DFT results

RPBE at r²SCAN's lattice predicts that zirconium on the scandium site paired with nitrogen on the oxygen site in C-type Sc2O3 (q = 0, point group C1) has a length of the defect's N-Zr bond of 2.025 Å.